Calculated properties

HgCd2S2Se (space group P3m1) was studied in DFT-PBEsol, where its lattice parameter a equals 4.196 Å, its c-axis length equals 10.29 Å, its ρ equals 6.016 g/cm3, its ⟨d_NN⟩ equals 2.552 Å, its minimum first-shell coordination distance d_min of S equals 2.534 Å and its distance from sulfur to the furthest atom in its first coordination sphere equals 2.546 Å.